Calculated properties

In₄PtNiCa₂ in #38
functional: MACE-MPA-0 (machine-learned potential)
G_VRH: 28.73 GPa
polycrystalline Young's modulus (Hill): 73.44 GPa
Poisson's ratio (Voigt–Reuss–Hill average): 0.278
longitudinal wave velocity of the polycrystalline aggregate: 3.580 km s⁻¹
aggregate shear-wave velocity VS: 1.985 km s⁻¹
Debye temperature (elastic): 232.9 K

Ga₂SeS₂ in #44
functional: DFT (r2SCAN)
remark: doubtful
total (electronic + ionic) dielectric constant: 9.4

BaB2HfO6 in R-3c
functional: SevenNet-l3i5 (machine-learned potential)
ΔEf: -3.00 eV/atom

Mn₂V₃TaTi₄ in #38, under uniaxial strain of +3% in the [100] direction, other dimensions fixed
functional: DFT (r2SCAN)
electronic density of states near the Fermi level (within about 0.2 eV): 1.235 states/eV per atom
energy difference ΔE with respect to the unstrained lattice: 9.737 meV atom⁻¹
stress along the uniaxial loading direction (positive for tension): 6.870 GPa

Ti₆As in #162
functional: DFT (r2SCAN)
minimum optical phonon frequency ω_min at the Γ point (imaginary modes negative): 26.08 cm-1

D022 Al₃V
functional: DFT (LDA)
electronic density of states near the Fermi level (within about 0.2 eV): 0.252 states/eV per atom
average electron speed at the Fermi level: 2.036 10⁵ m/s

AuFrS in #63
functional: DFT (r2SCAN)
volume: 35.8 Å^3/atom

ScYSe₂O₆F₂ in #6
functional: SevenNet-0 (machine-learned potential)
ΔEf: -2.36 eV/atom